{"compound": "KInF4", "space_group": "Cmc21", "method": "r2SCAN", "crystal density [g cm⁻³]": 3.67, "energy relative to competing phases [meV atom⁻¹]": 16, "atomization energy per atom [eV/atom]": 4.05}
{"compound": "NaCuTe", "space_group": "P21/m", "method": "r2SCAN+rVV10", "crystal density [g cm⁻³]": 5.36, "atomization energy per atom [eV/atom]": 3.16}
{"compound": "CsAg2PS4", "space_group": "I222, orthorhombic", "method": "r2SCAN+rVV10", "crystal density [g cm⁻³]": 4.19, "atomization energy per atom [eV/atom]": 3.45}
{"compound": "KHf2SbO6", "space_group": "R3m, rhombohedral", "method": "r2SCAN", "crystal density [g cm⁻³]": 6.96, "atomization energy per atom [eV/atom]": 6.20}
{"compound": "CsCo2VS6", "space_group": "Cm, monoclinic", "method": "r2SCAN", "crystal density [g cm⁻³]": 3.50, "energy relative to competing phases [meV atom⁻¹]": 38, "atomization energy per atom [eV/atom]": 4.08}
{"compound": "Hg2AsI", "space_group": "Pmma, orthorhombic", "method": "r2SCAN+D4", "crystal density [g cm⁻³]": 7.56, "energy relative to competing phases [meV atom⁻¹]": 5}
{"compound": "Cr2B3", "space_group": "Cmcm", "system": "no spin", "lab value": "Cr2B3 (orthorhombic, Cmcm): density = 5.6 g/cm³", "method": "r2SCAN", "crystal density [g cm⁻³]": 5.87, "atomization energy per atom [eV/atom]": 5.44, "total DOS at the Fermi energy [per eV per atom]": 0.599}
{"compound": "MgIBr", "space_group": "P3m1, trigonal", "method": "rev-vdW-DF2", "crystal density [g cm⁻³]": 4.19, "energy relative to competing phases [meV atom⁻¹]": 22}
{"compound": "Ca2BiH2", "space_group": "I4/mmm", "method": "r2SCAN", "crystal density [g cm⁻³]": 4.93, "atomization energy per atom [eV/atom]": 3.05, "total DOS at the Fermi energy [per eV per atom]": 0.122}
{"compound": "Sc2Fe12P7", "space_group": "Pm", "method": "r2SCAN", "crystal density [g cm⁻³]": 6.41, "energy relative to competing phases [meV atom⁻¹]": 0, "atomization energy per atom [eV/atom]": 4.74, "total DOS at the Fermi energy [per eV per atom]": 0.45}
{"compound": "CuCl", "space_group": "P4_2/ncm, tetragonal", "lab value": "CuCl (F-43m): cohesive energy = 143 kcal/mol, or 3.1 eV per atom (four-coordinate structure); CuCl (nantokite, F-43m): density = 4.136 g/cm³ (synthetic)", "method": "r2SCAN", "crystal density [g cm⁻³]": 3.65, "energy relative to competing phases [meV atom⁻¹]": 57, "atomization energy per atom [eV/atom]": 3.15}
{"compound": "SrRh4P3", "space_group": "P4/mmm", "method": "r2SCAN", "crystal density [g cm⁻³]": 7.37, "total DOS at the Fermi energy [per eV per atom]": 0.32}
{"compound": "Pd2Sn", "space_group": "Pnma", "lab value": "density = 11.08 g/cm³ (paolovite, calculated from cell, X-ray)", "method": "r2SCAN", "crystal density [g cm⁻³]": 10.91, "energy relative to competing phases [meV atom⁻¹]": -12, "atomization energy per atom [eV/atom]": 4.35, "total DOS at the Fermi energy [per eV per atom]": 0.36}
{"compound": "Sr2LuBiO6", "space_group": "P2_1/c, monoclinic", "method": "r2SCAN", "crystal density [g cm⁻³]": 7.50, "energy relative to competing phases [meV atom⁻¹]": -55, "atomization energy per atom [eV/atom]": 5.40}
{"compound": "rhombohedral CsGeBr3", "method": "r2SCAN+rVV10", "crystal density [g cm⁻³]": 4.26, "energy relative to competing phases [meV atom⁻¹]": -28, "atomization energy per atom [eV/atom]": 3.10}
{"compound": "Y2GeTe7", "space_group": "Cmm2, orthorhombic", "method": "r2SCAN+D4", "crystal density [g cm⁻³]": 6.34, "energy relative to competing phases [meV atom⁻¹]": 45, "total DOS at the Fermi energy [per eV per atom]": 0.27}
{"compound": "AgBe3ScS5", "space_group": "P3m1, trigonal", "method": "r2SCAN", "crystal density [g cm⁻³]": 3.35, "atomization energy per atom [eV/atom]": 4.57}
{"compound": "ZrNiSi3", "space_group": "Cmmm, orthorhombic", "method": "r2SCAN", "crystal density [g cm⁻³]": 5.20, "energy relative to competing phases [meV atom⁻¹]": -8, "atomization energy per atom [eV/atom]": 5.50, "total DOS at the Fermi energy [per eV per atom]": 0.20}
{"compound": "CaMgCu4", "space_group": "F-43m, cubic", "method": "r2SCAN", "crystal density [g cm⁻³]": 5.70, "atomization energy per atom [eV/atom]": 3.35, "total DOS at the Fermi energy [per eV per atom]": 0.546}
{"compound": "BaNdGaO4", "space_group": "P2_12_12_1, orthorhombic", "method": "r2SCAN", "crystal density [g cm⁻³]": 6.65, "energy relative to competing phases [meV atom⁻¹]": -13}
{"compound": "Rb2GeAs2", "space_group": "Ibam", "method": "r2SCAN+rVV10", "crystal density [g cm⁻³]": 3.97, "atomization energy per atom [eV/atom]": 2.89}
{"compound": "PdPS", "space_group": "Pbcn, orthorhombic", "lab value": "density = 5.23 g/cm³ (single crystal, from lattice constants, X-ray diffraction)", "method": "r2SCAN+rVV10", "crystal density [g cm⁻³]": 5.18, "energy relative to competing phases [meV atom⁻¹]": -60, "atomization energy per atom [eV/atom]": 4.20}
{"compound": "Li2CaSiO4", "space_group": "I-42m", "method": "BEEF-vdW", "crystal density [g cm⁻³]": 2.83}
{"compound": "YCuTe2", "space_group": "P21/m", "method": "r2SCAN+rVV10", "crystal density [g cm⁻³]": 6.17, "atomization energy per atom [eV/atom]": 4.41}
{"compound": "Zn14As2S17", "space_group": "Cm, monoclinic", "method": "r2SCAN", "crystal density [g cm⁻³]": 3.94, "energy relative to competing phases [meV atom⁻¹]": 35, "atomization energy per atom [eV/atom]": 3.14}
{"compound": "Na2Mg4Hg5", "space_group": "Ibam, orthorhombic", "method": "r2SCAN", "crystal density [g cm⁻³]": 7.60, "energy relative to competing phases [meV atom⁻¹]": 29, "atomization energy per atom [eV/atom]": 1.24, "total DOS at the Fermi energy [per eV per atom]": 0.37}
{"compound": "KReO3", "space_group": "Pm-3m, cubic", "method": "r2SCAN", "crystal density [g cm⁻³]": 7.71, "energy relative to competing phases [meV atom⁻¹]": 31, "atomization energy per atom [eV/atom]": 5.27, "total DOS at the Fermi energy [per eV per atom]": 0.32}
{"compound": "KAgTe", "space_group": "P4/nmm", "method": "r2SCAN+rVV10", "crystal density [g cm⁻³]": 5.11, "energy relative to competing phases [meV atom⁻¹]": 15, "atomization energy per atom [eV/atom]": 2.93}
{"compound": "K2BiH", "space_group": "Cmcm, orthorhombic", "method": "r2SCAN", "crystal density [g cm⁻³]": 3.09, "energy relative to competing phases [meV atom⁻¹]": 27}
{"compound": "Cs2SnBr2Cl2", "space_group": "I4/mmm, tetragonal", "method": "r2SCAN+rVV10", "crystal density [g cm⁻³]": 3.77, "energy relative to competing phases [meV atom⁻¹]": 7, "atomization energy per atom [eV/atom]": 3.24}
{"compound": "Si(OH)F3", "space_group": "Pc", "method": "r2SCAN+rVV10", "crystal density [g cm⁻³]": 3.27, "energy relative to competing phases [meV atom⁻¹]": 34, "atomization energy per atom [eV/atom]": 4.87}
{"compound": "ScRuP", "space_group": "Pnma, orthorhombic", "method": "r2SCAN+rVV10", "crystal density [g cm⁻³]": 6.56, "atomization energy per atom [eV/atom]": 6.06, "total DOS at the Fermi energy [per eV per atom]": 0.33}